Compound; Symmetry; Case; Theory; Remark; Computed band gap [eV]; experiment
B2 NiMn; Pm-3m; -; HISS; -; 0.0; NiMn (L1_0, P4/mmm): band gap 0 eV (a metal, no gap)
CaMg2P2O8; P-3, no. 147; -; PBEsol; -; 5.0; -
CaMnF6; R-3; -4.5% uniaxial strain along [0001], other dimensions held; TM; -; 2.9; -
ScInN2; Pmmn; -; rev-vdW-DF2; -; 1.7; -
ZrTi; P-3m1, no. 164; superlattice with a 2 + 2 repeat; HSE06; -; 0.0; -
InGa2Sb3; I-4m2, no. 119; -; r2SCANh; -; 0.5; -
In3Ga3P4Sb2; P3m1, no. 156; sheared by +4.5% between the [11-20] and [1-100] axes; HISS+SOC; doubtful: so small a gap may close between the k-points; 0.0; -
GaAlNP; P2221, no. 17; -; PBEsol; -; 0.0; -